Simulation summary

We ran RPBE ΔSCF on r2SCAN+rVV10 geometries on a surface Ta atom (bonded to 10 Ta, and to Cl and Si of the adsorbate; 0.1 Å above the adsorbate-free surface's top heavy atom; Ta-Ta 2.82 to 3.39 Å, Ta-adsorbate Cl 2.64 Å, Ta-adsorbate Si 2.79 Å) beside reacted SiCl4 (split into ClSi (on Ta) and 3 × Cl (on Ta)) on bare (110)-oriented tantalum surface (θ = 0.81 nm⁻²) (remark: its lab check passed, but had no case like this; other products may be lower) and found that its Ta 4f7/2 binding energy (referenced to the Fermi level, calibrated to one measured line) is 22.16 eV and its Ta 4f7/2 CLS relative to the substrate component is 0.59 eV.